{"compound": "4H-SiC (P63mc) with Ti on 2.78% of the C sites (1.3×10²¹ cm⁻³)", "system": "periodic array of neutral dopants, site beside 4 Si (quasi-cubic), at the undoped r2SCAN lattice, site symmetry m, no spin-orbit coupling", "method": "HSE06 on r2SCAN geometries", "remark": "not checked against measurements", "calculated mean energy of the second-lowest Ti d level in the gap (above the valence band edge) [eV]": 1.97, "calculated bottom of the second-lowest Ti d level in the gap (above the valence band edge) [eV]": 1.78, "calculated top of the second-lowest Ti d level in the gap (above the valence band edge) [eV]": 2.04, "filling of the second-lowest Ti d level in the gap [%]": 100, "share on Ti of the second-lowest Ti d level in the gap [%]": 48}